DFT results

the gas-phase reaction SiCl3 → SiCl2 + Cl was studied in PBE0-D3(BJ), where its Si-Cl internuclear distance to the outgoing ligand in the undissociated reactant equals 2.043 angstrom, its total Wiberg-Mayer bond order to the leaving ligand equals 0.97, its reciprocal of the compliance constant of the bond that breaks equals 277 N/m, its net Bader charge on the leaving group in the reactant equals -0.73 e and its De (frozen fragment geometries) equals 306 kJ mol⁻¹. the gas-phase reaction SiCl2(NH2)2 → SiCl(NH2)2 + Cl was studied in PBE0-D3(BJ), where its Si-Cl internuclear distance to the outgoing ligand in the undissociated reactant equals 2.057 angstrom, its total Wiberg-Mayer bond order to the leaving ligand equals 0.84, its reciprocal of the compliance constant of the bond that breaks equals 266 N/m, its net Bader charge on the leaving group in the reactant equals -0.78 e and its De (frozen fragment geometries) equals 480 kJ mol⁻¹. the gas-phase reaction SiCl3(OSiH3) → SiCl2(OSiH3) + Cl was studied in PBE0-D3(BJ), where its Si-Cl internuclear distance to the outgoing ligand in the undissociated reactant equals 2.029 angstrom, its total Wiberg-Mayer bond order to the leaving ligand equals 0.89, its reciprocal of the compliance constant of the bond that breaks equals 296 N/m, its net Bader charge on the leaving group in the reactant equals -0.75 e and its De (frozen fragment geometries) equals 466 kJ mol⁻¹. the gas-phase reaction SiCl2 → SiCl + Cl was studied in PBE0-D3(BJ), where its Si-Cl internuclear distance to the outgoing ligand in the undissociated reactant equals 2.078 angstrom, its total Wiberg-Mayer bond order to the leaving ligand equals 1.06, its reciprocal of the compliance constant of the bond that breaks equals 239 N/m, its net Bader charge on the leaving group in the reactant equals -0.75 e and its De (frozen fragment geometries) equals 435 kJ mol⁻¹.